Computed values

When BiLuO$_{6}$Ti$_{2}$ in P4/mmm, #123 is calculated with MACE-MPA-0 (machine-learned potential), the E$_{form}$ is -2.6 eV atom⁻¹.
We ran r²SCAN+rVV10 on Ga$_{2}$NSb in P3m1, #156 (remark: doubtful: it includes the strain energy of another functional's geometry) and found that its E$_{form}$ is -0.1 eV atom⁻¹.
When In5GaN6 in P3m1 is calculated with r2SCAN, the E$_{form}$ is -0.1 eV atom⁻¹.
When La$_{2}$O$_{6}$ScY in P$\bar{3}$m1, #164 is calculated with PBE, the E$_{form}$ is -3.1 eV atom⁻¹.
We ran PBE on Al$_{4}$Fe$_{3}$Zn$_{6}$ in P6$_{3}$/mmc, #194 and found that its E$_{form}$ is -0.1 eV atom⁻¹.
We ran PBEsol on orthorhombic BaCaTi2O6 in Amm2, No. 38 and found that its E$_{form}$ is -3.2 eV atom⁻¹.
When Cs2LiLaI6 in Fm-3m is calculated with RPBE, the E$_{form}$ is -1.7 eV atom⁻¹.
We ran PBEsol on chalcopyrite zinc tin phosphide in I$\bar{4}$2d, #122 and found that its E$_{form}$ is -0.2 eV atom⁻¹. When it is measured, the formation enthalpy is -86.6 kJ/mol.